DFT results

When SnBeLi2Te4 (#82) is calculated with HSE06, the theoretical band gap is 1.75 eV.
When W (+0.5% uniaxial strain along [111]) is calculated with HSE06, the theoretical band gap is 0.00 eV. In experiments on unstrained W (Im-3m), the band gap is 0 eV (a metal, no gap).
We ran r²SCAN on 2H-Ag (+4.5% shear strain between [0001] and [11-20]) and found that its theoretical band gap is 0.00 eV. Experimentally, unstrained Ag (Fm-3m) has a band gap of 0 eV (a metal, no gap).
We ran PBEsol on La2PTe (P4/mmm) (on the lattice of La2AsTe) and found that its theoretical band gap is 0.00 eV.
When Sn5GeSi4C2 (#8) is calculated with r²SCAN, the theoretical band gap is 0.00 eV.
When LuF3 (#221) (started as Pm-3m) is calculated with HSE06, the theoretical band gap is 8.96 eV.
We ran TPSS on Zn2HfMg (#225) and found that its theoretical band gap is 0.00 eV.
When SICl (P1) (on the lattice of SeICl) is calculated with rVV10, the theoretical band gap is 1.05 eV.